DFT results

Calculations on Cs2PbZn2Se4 in C2/m with TASK yield a CBM effective mass of 0.42 m0.
With r2SCAN, we obtain for SnHfO₃ in R3m, rhombohedral ((0001) plane strained biaxially by -4.5%) a lattice parameter along the a axis of 5.604 Å, a c of 7.569 Å, a density of 8.353 g/cm³, a ⟨dNN⟩ of 2.030 Å, a shortest Sn–X distance (X in the first shell) of 2.221 Å and a longest Sn–neighbour distance in the first coordination sphere of 2.221 Å.
With PBEsol+U, we obtain for Mg₃ZnS₃Te in R3m, rhombohedral a CBM effective mass of 0.26 m0.
Calculations on LaAgMo2O8 in I-4 with PBEsol yield a lowest ω_opt(Γ) (< 0 if imaginary) of 72.08 1/cm, a one-third of the trace of the high-frequency dielectric tensor of 5.049, a polarization-averaged long-wavelength refractive index of 2.247 and a linear birefringence (e-ray index minus o-ray index) of -0.039.
Calculations on CsMgSbBr₆ in P312, trigonal with PBEsol (remark: without LO-TO splitting) yield a highest optical phonon frequency at Γ of 250 1/cm.
With r2SCAN, we obtain for InGa₂P₃ in Cmc2₁, orthorhombic a volume of 22 Å^3/atom.
With HSE06+D3(BJ), we obtain for ZrReS4 in Cm a theoretical Eg of 0.0 eV.
With PBEsol, we obtain for tantalum nitride (TaN) in Pm3̄m, cubic (cell parameters taken from WN) a N(E) within ~0.2 eV of EF of 0.687 states/eV per atom.